{"formula": "tiemannite (mercury(II) selenide)", "case": "+4.5% biaxial strain in the (001) plane", "xc": "Stillinger-Weber (force field)", "min. optical phonon freq. at Γ (imag. as negative) [cm⁻¹]": 205.7}
{"formula": "MgZnSeTe", "sg": "Pmm2", "xc": "HSE06 hybrid DFT", "calculated lowest direct bandgap [eV]": 2.227}